Task: estimate the rev-vdW-DF2//r²SCAN+rVV10 result for the removal of one surface atom as SiBr2(g) on initially clean Si(100)-p(2×2) with buckled dimers after adsorption of 8.5 Br atoms per nm² (1.18 nm² supercell) (remark: not checked against measurements; a rebuilt layer, which a real surface needn't reach; an upper bound).
Answer: removal energy (at the easiest site found, with any ligands taken from the surface) 0.97 eV